DFT-r2SCAN run on interfacial diffusion of O at the Rh(111)/TaN(0001) coincidence interface with N-terminated WC-type TaN, 16:13 lattice match, 13.9° rotation, strains of 1.5% and 1.5% in TaN (remark: this method missed its lab check; an idealized interface) finished: migration barrier of the interstitial O (along [-101]) = 1.35 eV, migration barrier of the interstitial O (along [1-21]) = 1.35 eV
DFT-r2SCAN run on O diffusion along the coincidence interface of Cu(111) with O-terminated α-quartz SiO2(0001), matched at 4:1 surface cells, rotated by 0°, SiO2 strained by 2.8% and 2.8% (remark: this method missed its lab check; an idealized interface; may depend on the cell's width) finished: migration barrier of the interstitial O (along [1-21]) = 1.09 eV
DFT-PBEsol run on O diffusion along the Σ5 (001) twist grain boundary in bcc W (remark: the same calculation in r2SCAN missed its lab check) finished: migration barrier of the interstitial O (along [310]) = 1.01 eV, migration barrier of the interstitial O (along [-130]) = 1.01 eV
DFT-r2SCAN run on O diffusion along the coincidence interface of Ru(0001) with Si-terminated 3C-SiC(111), 4:3 lattice match, 30° rotation, strains of 1.4% and 1.4% in SiC (remark: this method missed its lab check; an idealized interface) finished: migration barrier of the interstitial O (along [2-1-10]) = 1.76 eV, migration barrier of the interstitial O (along [01-10]) = 1.76 eV